We ran r2SCAN+rVV10//rev-vdW-DF2 on the reaction Al(C2H5)I* → Al(C2H5)* + I* on Al-terminated Al3Ta(110) (remark: this method puts whole depositions too far uphill) and found that its reaction energy E$_{rxn}$, non-interacting separate adsorbates is 0.38 eV.
We ran optB88-vdW//r2SCAN+rVV10 on the reaction [C4H9S]* + InMe3 → Me* + [C4H9S]InMe2* (InMe3 = trimethylindium) at a full inhibitor layer of butanethiol (bound by BuSH → C4H9S* + ½ H2; 5.9 per nm²), less one molecule per cell, on clean Mo(110) (1.54 nm² supercell) (remark: not checked against measurements; other bonds change too) and found that its reaction energy from the separated reactants to the adsorbed products is -0.66 eV.
When the etch step (*Si)2(*SiBr)SiBr + HBr(g) → (*Si)(*SiBr)SiBr2 + *SiH (HBr breaking the Si-Si back bond) on Si(100)-(2×1), with one Br on each dimer atom (1.18 nm² cell) is calculated with ωB97M-V//r2SCAN+rVV10 (remark: not checked against measurements; other bonds change too; the product probably lies well above its usual form), the ΔE from the separated reactants to the product is 0.89 eV.
When the reaction [C6H4N3]* + MoO2Cl2 → Cl* + [C6H4N3]MoO2Cl at a full inhibitor layer of benzotriazole (bound by benzotriazole + OH* → C6H4N3* + H2O; 3.6 per nm²), less one molecule per cell, on a-Al$_2$O$_3$ with an OH site density of 7.2 sites/nm² (1.11 nm² supercell) is calculated with ωB97M-V//r2SCAN+rVV10 (remark: not checked against measurements; one patch of a glass that a learned potential made; the slab has a lower form), the reaction energy from the separated reactants to the adsorbed products is -0.17 eV and the E(separated products) − E(separated reactants) is 0.83 eV.